Calculated properties

| Compound | Case | Method | Remark | Result |
|---|---|---|---|---|
| H/Ge(110) (H-capped everywhere but the reacting site) | band of the S-H stretch of SH bonded to Ge (one mode per cell) at the reacting site after the step H2S(g) → SH* + H* (at two bonded surface atoms (bare Ge and bare Ge)), in-plane cell area of 1.4 nm² | r²SCAN+rVV10 | the product may have lower forms | ⟨d⟩ of the stretching bonds 1.344 Å; longitudinal Cartesian force constant between the bonded atoms 25.1 eV/Å² |
| clean (2 × 1) Si(001) surface | band of the symmetric C-H stretch of CH3 bonded to Si (one mode per cell) at the reacting site after the step SiH3CH3(g) → SiH2CH3* + H* (at neighbouring atoms of two dimers in one row (bare Ge and bare Ge)), in-plane cell area of 2.4 nm² | PBEsol | the product may have lower forms | ⟨d⟩ of the stretching bonds 1.104 Å |
| OH-terminated α-cristobalite SiO$_{2}$(101) with 4.9 single Si-OH groups per nm² | band of the O-H stretch of OH bonded to Hf (the 2nd highest in wavenumber of 3 such; one mode per cell) at the reacting site before the step Hf-O-H* + SiCl4 → Hf-O-SiCl3* + HCl (earlier: HfCl4 binds at O-H and loses Cl as HCl, then H2O replaces the grafted group's Cl with OH, releasing HCl (three times)), in-plane cell area of 1.6 nm² | PBEsol | - | ⟨d⟩ of the stretching bonds 0.969 Å |
| β-Si$_{3}$N$_{4}$(0001) with NH$_{2}$ and NH coverages of 6.0 and 6.0 nm⁻² | band of the antisymmetric C-H stretch of CH3 bonded to C (6 modes per cell) at the reacting site after the step N-H* + Hf(NEtMe)4 → N-Hf(NEtMe)3* + HNEtMe, in-plane cell area of 1.5 nm² | r²SCAN+rVV10 | the product may have lower forms | ⟨d⟩ of the stretching bonds 1.094 Å; longitudinal Cartesian force constant between the bonded atoms 29.6 eV/Å² |
| hydroxylated monoclinic HfO2(-111), with 2.3 terminal OH and 2.3 bridging OH per nm² | band of the O-H stretch of OH bonded to Hf (one mode per cell) at the reacting site before the step OH* + CF3COOH → O2CCF3* + H2O, 1.3 nm² cell | rev-vdW-DF2 | - | ⟨d⟩ of the stretching bonds 0.972 Å |
| surface-hydroxylated α-Al$_{2}$O$_{3}$(0001) with bridge-bonded OH at an areal density of 15.3 nm⁻² | band of the Mo-O stretch of O bonded to Al and Mo (mixed with the bend of OH bonded to Mo; one mode per cell) at the reacting site after the step O-MoF5* + H2O → O-MoF4(OH)* + HF (earlier: MoF6 binds at O-H and loses F as HF), in-plane cell area of 1.4 nm² | PBEsol | the product may have lower forms | ⟨d⟩ of the stretching bonds 1.754 Å |
| bare Ru(0001) | band of the C-C stretch of CH3 bonded to C (mixed with the rock of CH3 bonded to C; skeletal bend at S bonded to C and three Ru; one mode per cell) at the reacting site after the step EtSH → SEt* + H* (EtSH dissociates at a bond to H), 1.0 nm² cell | rev-vdW-DF2 | the product may have lower forms | ⟨d⟩ of the stretching bonds 1.516 Å |
| AlN(10$\bar{1}$0) with 1 ML NH$_{2}$ atop surface Al and 1 ML H atop surface N (one per site) | band of the N-H stretch of weakly hydrogen-bonded NH bonded to three Al (one mode per cell) at the reacting site after the step N-H* + HfCl4 → N-HfCl3* + HCl, in-plane cell area of 0.9 nm² | r²SCAN+rVV10 | the product may have lower forms | ⟨d⟩ of the stretching bonds 1.027 Å; d(H···Cl) 2.55 Å |